Simulation summary

Pd2NiGa (space group P4/mmm) | WC | density of states within about 0.2 eV of the Fermi level: 0.979 states/eV per atom | mean Fermi velocity: 2.566 10⁵ m/s | spin polarisation near the Fermi level: -19.08 % | largest spin moment on one atom: 0.260 μB
IrPd2Ge4 (space group P-1), under uniaxial strain of +2% in the [001] direction | mBEEF | density of states within about 0.2 eV of the Fermi level: 0.319 states/eV per atom
Pt2Si3 (space group P63/mmc), (10-10)-plane biaxial strain: +3% | DFT (r2SCAN) | density of states within about 0.2 eV of the Fermi level: 0.281 states/eV per atom | mean in-plane stress, positive in tension: 7.730 GPa
In4SeS2 (space group R-3m), cell parameters taken from Bi4SeS2 | hybrid DFT (HSE06) | density of states within about 0.2 eV of the Fermi level: 0.237 states/eV per atom